[a learned potential, on a structure that it relaxed and DFT didn't] LiGeSe2 (P-1), partner: Ag(111), face: (1 0 0): Wad on Ag(111) (MLIP energies and geometry, not DFT-relaxed) = 0.58 J/m², Wad/W_coh with Ag(111) (MLIP energies and geometry, not DFT-relaxed) = 0.24, γ_int with Ag(111) (MLIP energy and relaxation, not DFT-relaxed) = 0.91 J/m²